First-principles data

Q: What does r2SCAN ΔSCF on r2SCAN+rVV10 geometries give for a W atom (in F4W; bonded to 4 F, and to 3 O of the surface) of the adsorbed product of the step WF5* → WF4* + F* (earlier: WF6 dissociates at its bond to F) on clean α-Al₂O₃(0001) (coverage = 0.73/nm2) (remark: not checked against measurements; the product may have lower forms; less sure for a transition metal in a compound)?
A: The W 4f7/2 CLS in the initial-state approximation, relative to W bonded to 6 F in an isolated WF₆ molecule is -1.56 eV.